Ge6S5Se (space group P-3m1) by r2SCAN (remark: doubtful: it includes the strain energy of another functional's geometry) => energy of formation -0.16 eV/atom
GeSb₂Se₂Te₂ (space group Imm2, #44) by optB88-vdW => energy of formation -0.07 eV/atom
LuScSi₂O₇ (space group C2, #5) by MACE-MPA-0 (machine-learned potential) => energy of formation -3.39 eV/atom
NbWS₄ (space group P-6m2, #187) by vdW-DF (remark: doubtful: it includes the strain energy of another functional's geometry) => energy of formation -1.02 eV/atom